Simulation summary

We ran PBE on monoclinic Ca4SbNbS8 (C2/m) and found that its mean distance from the Ca site to its 9 nearest neighbours is 3.279 Å.